bare, unpassivated amorphous InGaZnO4, C atom (bonded to 2 H and 2 C) of intact adsorbed (3-dimethylaminopropyl)dimethylindium, adsorbate coverage of 0.86 per nm²; r2SCAN ΔSCF on r2SCAN+rVV10 geometries (remark: its lab check passed, but had no case like this; one small patch, and a learned potential made the glass; partly dissociated, with a bond stretched by over 18%; at best metastable, as a reacted form is lower); binding energy Eb of the carbon 1s level with respect to the vacuum level of the surface without adsorbates (calibrated to one measured line) 290.80 eV